single layer Pb2SSe of SnS type (upper: Pb and S, lower: Pb and Se), uniform polarization reversal at fixed lattice, s is the path length over all atoms | r2SCAN+rVV10 (remark: not checked against measurements) | energy at a distance of 0.34 Å along the path minus the initial energy: 0.9 meV per 4-atom cell | energy at a distance of 0.38 Å along the path minus the initial energy: 0.3 meV per 4-atom cell | energy at a distance of 0.42 Å along the path minus the initial energy: 0.0 meV per 4-atom cell